Simulation summary

LDA+U predicts that Ca2Zn2GeSn (space group P-6m2) has an electronic DOS in a window of about ±0.2 eV centered on the Fermi energy of 0.194 states/eV per atom.
r²SCAN predicts that NiPdFeMn (space group P2/m) (remark: not the ground state) has an electronic DOS in a window of about ±0.2 eV centered on the Fermi energy of 0.607 states/eV per atom, a mean Fermi speed of 3.775 10⁵ m/s, a spin polarization near the Fermi level of -57.64 %, a shear modulus (VRH average) of 62.08 GPa, an aggregate Young's modulus Y (VRH) of 164.2 GPa and a maximum atom-resolved spin moment of 3.989 Bohr magnetons.
PBEsol predicts that Al3CoAg2 (space group P4/mmm) has an electronic DOS in a window of about ±0.2 eV centered on the Fermi energy of 0.332 states/eV per atom, a spin polarization near the Fermi level of -22.07 %, a shear modulus (VRH average) of 51.60 GPa, an aggregate Young's modulus Y (VRH) of 136.5 GPa, an elastic tensor component C11 of 200.8 GPa and an elastic tensor component C12 of 91.44 GPa.
SCAN+rVV10 predicts that AlLi3La2Ge4 (space group P-4m2) has an electronic DOS in a window of about ±0.2 eV centered on the Fermi energy of 0.091 states/eV per atom.
r²SCAN predicts that IrCo2TiSi5 (space group P3m1) (biaxially strained by +1% in the (0001) plane, cell otherwise fixed) has an electronic DOS in a window of about ±0.2 eV centered on the Fermi energy of 0.487 states/eV per atom, a strain energy per atom of 3.266 meV/atom and a mean biaxial stress (tension positive) of 3.929 GPa.
WC predicts that TaMoSi3C5 (space group P3m1) (remark: doubtful: the average over energy may be far from the value at the Fermi level itself, and can even change the other way) has an electronic DOS in a window of about ±0.2 eV centered on the Fermi energy of 0.317 states/eV per atom.
r²SCAN gives MoSi4C5 (space group R3m) an electronic DOS in a window of about ±0.2 eV centered on the Fermi energy of 0.130 states/eV per atom.
rev-vdW-DF2 gives Mo4AgGeC2 (space group P-6m2) an electronic DOS in a window of about ±0.2 eV centered on the Fermi energy of 0.570 states/eV per atom.
LDA gives Ag (-0.75% (111) biaxial strain) an electronic DOS in a window of about ±0.2 eV centered on the Fermi energy of 0.254 states/eV per atom and a mean Fermi speed of 14.51 10⁵ m/s.
r2SCAN+SOC gives TaCoNiAl (space group F-43m) an electronic DOS in a window of about ±0.2 eV centered on the Fermi energy of 0.924 states/eV per atom.
HISS gives Ta8Ge (space group I4/mmm) (in the Ta8Sn lattice) an electronic DOS in a window of about ±0.2 eV centered on the Fermi energy of 0.616 states/eV per atom.
HSE06 predicts that Ti3SiB (space group Cmcm) (at 6 GPa) has an electronic DOS in a window of about ±0.2 eV centered on the Fermi energy of 0.463 states/eV per atom.
r2SCAN+rVV10 predicts that MoTa7 (space group I4/mmm) has an electronic DOS in a window of about ±0.2 eV centered on the Fermi energy of 1.150 states/eV per atom.
PBEsol gives SnIn2Pd3Cu3Sb (space group Pm) an electronic DOS in a window of about ±0.2 eV centered on the Fermi energy of 0.287 states/eV per atom.
LDA gives Ge3Sn5 (space group Fmm2) an electronic DOS in a window of about ±0.2 eV centered on the Fermi energy of 0.077 states/eV per atom.
HSE06 gives Sc4AsSb2Bi (space group P2/m) (P = 1 GPa) an electronic DOS in a window of about ±0.2 eV centered on the Fermi energy of 0.103 states/eV per atom.
LDA gives TaS2 (space group R-3m) an electronic DOS in a window of about ±0.2 eV centered on the Fermi energy of 0.549 states/eV per atom.
HSE06 predicts that Pd8Hf (space group I4/mmm) has an electronic DOS in a window of about ±0.2 eV centered on the Fermi energy of 0.573 states/eV per atom.
TM gives HfNbGaC (space group P-6m2) an electronic DOS in a window of about ±0.2 eV centered on the Fermi energy of 0.290 states/eV per atom.
SCAN gives Sn2Pd2Y (space group I4/mmm) an electronic DOS in a window of about ±0.2 eV centered on the Fermi energy of 0.492 states/eV per atom.
BEEF-vdW predicts that Cu3AsTe4 (space group I-42m) (+3% shear strain between [110] and [001]) has an electronic DOS in a window of about ±0.2 eV centered on the Fermi energy of 0.382 states/eV per atom.
r2SCAN+rVV10 predicts that CoRhIrV (space group Pmmm) (P = 4 GPa) has an electronic DOS in a window of about ±0.2 eV centered on the Fermi energy of 0.513 states/eV per atom and a mean Fermi speed of 4.562 10⁵ m/s.
r²SCAN predicts that BaSbAs2 (space group C2/m) (P = 1 GPa) has an electronic DOS in a window of about ±0.2 eV centered on the Fermi energy of 0.059 states/eV per atom.
r2SCAN+rVV10 gives Pt3ZrSr2Sb4 (space group P-4m2) (+1.2% (001) biaxial strain) an electronic DOS in a window of about ±0.2 eV centered on the Fermi energy of 0.415 states/eV per atom.
PBEsol predicts that BaRh3Sn2 (space group P6/mmm) (-1% biaxial strain in the (11-20) plane) has an electronic DOS in a window of about ±0.2 eV centered on the Fermi energy of 0.351 states/eV per atom and a mean biaxial stress (tension positive) of -2.559 GPa.
r2SCAN+SOC predicts that MoCu (space group Pmma) (on the lattice of MoIr) has an electronic DOS in a window of about ±0.2 eV centered on the Fermi energy of 0.710 states/eV per atom and a mean Fermi speed of 3.945 10⁵ m/s.
mBEEF predicts that Ga3Pt4TiSr2 (space group P-4m2) has an electronic DOS in a window of about ±0.2 eV centered on the Fermi energy of 0.636 states/eV per atom.
r2SCAN-L predicts that FePdAl2 (space group P4/mmm) (on the lattice of FeNiAl2) has an electronic DOS in a window of about ±0.2 eV centered on the Fermi energy of 0.217 states/eV per atom and a mean Fermi speed of 6.051 10⁵ m/s.
PBEsol predicts that Zn4Co3Fe (space group P4/mmm) (in the FeCo3Al4 lattice) has an electronic DOS in a window of about ±0.2 eV centered on the Fermi energy of 1.115 states/eV per atom, a spin polarization near the Fermi level of -72.16 % and a maximum atom-resolved spin moment of 2.229 Bohr magnetons.
r²SCAN predicts that Cr5Nb (space group Cmmm) has an electronic DOS in a window of about ±0.2 eV centered on the Fermi energy of 0.595 states/eV per atom.
r2SCAN+SOC predicts that CoAuMnGe (space group F-43m) (in the MnRhCoGe lattice) has an electronic DOS in a window of about ±0.2 eV centered on the Fermi energy of 0.595 states/eV per atom, a maximum atom-resolved spin moment of 3.751 Bohr magnetons and a largest orbital moment magnitude on any atom of 0.047 Bohr magnetons.
r2SCAN-L predicts that B2 NiTi (space group Pm-3m) (at 16 GPa) has an electronic DOS in a window of about ±0.2 eV centered on the Fermi energy of 1.285 states/eV per atom and a mean Fermi speed of 3.609 10⁵ m/s.